Simulation summary

Sr5PtC2S2 (space group Cm) by r2SCAN → ΔH_f -1.21 eV/atom